[r2SCAN meta-GGA] In4N3Sb (P3m1), at the lattice parameters of In4N3As: density of states within about 0.2 eV of the Fermi level = 0.201 states/eV per atom
[HSE06 hybrid DFT] Al5CoNi4 (P4/mmm): density of states within about 0.2 eV of the Fermi level = 0.285 states/eV per atom
[AM05] Al3Cu (C2/c): density of states within about 0.2 eV of the Fermi level = 0.349 states/eV per atom
[DFT-LDA] GeTi (P6_3/mmc): density of states within about 0.2 eV of the Fermi level = 0.269 states/eV per atom, mean Fermi velocity = 3.576 10⁵ m/s
[r2SCAN+rVV10] Ba2Ir2Zn (R-3m): density of states within about 0.2 eV of the Fermi level = 0.649 states/eV per atom
[DFT (PBEsol)] CaCu (Cmcm): density of states within about 0.2 eV of the Fermi level = 0.538 states/eV per atom, mean Fermi velocity = 5.402 10⁵ m/s, Drude plasma energy (mean over directions) = 4.865 eV, resistivity times mean free path, ρλ (mean over directions) = 13.47 10⁻¹⁶ Ω m²
[DFT (PBEsol)] dhcp Au: density of states within about 0.2 eV of the Fermi level = 0.294 states/eV per atom, mean Fermi velocity = 12.94 10⁵ m/s
[DFT-LDA] Ni2Si (Pmmn): density of states within about 0.2 eV of the Fermi level = 0.414 states/eV per atom